## Rh2SnV (#225)
r2SCAN results
largest atomic moment: 1.87 μB
magnetisation: 0.56 T
size of the spin polarisation at Fermi level: 59 %
lead of parallel spins over the best other order: 72 meV per magnetic atom

## LaNi2P2 (#139), (112) surface plane, non-spin-polarized
PBE results
surface energy: 1.1 J/m²

## Ni2Si2Sm (#139)
r2SCAN results
density: 7.06 g/cm³
energy above competing phases: -70 meV/atom
states at Fermi level: 0.61 per eV per atom

## Cu6Ga4S9 (#8)
LDA results
density: 4.82 g/cm³
states at Fermi level: 0.00 per eV per atom

## ⅔ H + ⅓ Br on diamond (111) at −2% strain
VASP (PBE) results
grafting energy: 0.320 eV per site
ionisation potential: 5.03 eV

## SrRhGe (Pnma)
r2SCAN results
formation energy: -0.6 eV per atom

## Mg-doped Al15Ga18In3N36
HSE06 multiphonon capture (equal parabolas, linear coupling) plus radiative capture results
log10 of the hole capture coefficient: -4.33 cm³/s

## Eu2BrClF2 (P4mm)
r2SCAN results
share of the equilibrium shape on {001}: 55 %

## GaN: GaN with 1 C and 1 O added, and 1 N removed, in charge state +2, structure e9d38c
Our DFT code (PBEsol) results
energy from the start: -4.56 eV

## 10^19.42 cm⁻³ P-doped ZnTe from growth at 600 °C and anion share 0.3
VASP (PBEsol) results
remark: an upper limit
log10 of the compensating charge per cm³: 12

## AlSbO4 (aluminium antimonate) (#30)
r²SCAN+rVV10 results
net magnetic moment: 0.0 μB per atom

## Co5Ni3Si4 (#6)
PBEsol results
net magnetic moment: 0.0 μB per atom

## Te8Zr11 (#12), (001) surface plane
r²SCAN+rVV10 results
work function: 3.8 eV

## K-doped (10^17.2 cm⁻³) CuGaS2 alloyed with 40% CuAlS2 and grown at 850 °C with an anion share of 1 and a Cu share of 1
VASP (PBEsol) results
log10 of the compensating charge per cm³: 17.15
supersaturation: 0.827 eV

## CsP2Pd2 (#139), (001) surface plane, a different cut
r²SCAN+rVV10 results
surface energy: 0.7 J/m²

## Cu2CdI4 (I-42m)
HSE06+D3 results
computed band gap: 2.7 eV

## GeNiSm (#62)
r2SCAN results
formation energy: -0.8 eV per atom

## Ag2S2Sr (#141)
HSE06 results
computed least direct gap: 2.96 eV

## LiMgPd (#65), (010) surface plane, a different cut
r2SCAN results
surface energy: 1.1 J/m²

## As2BeCuLa (#156)
r2SCAN results
volume: 20 Å³ per atom

## −1%-strained, O-bridged dimer structure NC–Si–O–Si–CN
VASP (PBE, half hole) results
N 1s shift: -1.17 eV
Si 2p shift of the left atom: 1.32 eV
Si 2p shift of the right atom: 1.32 eV

## AlB4Ti (#191)
r2SCAN results
formation energy: -0.5 eV per atom

## LiLuO2 (#141)
r2SCAN results
net magnetic moment: 0.0 μB per atom

## C in Si(001) (strain +2.3%, Δμ_Bi = −0.48 eV)
r2SCAN results
surface energy: 0.931 J/m²
clearing potential: -1.05 eV
mean surface stress: -0.583 N/m
distance to a phase boundary: 0.38 eV
segregation energy: -0.105 eV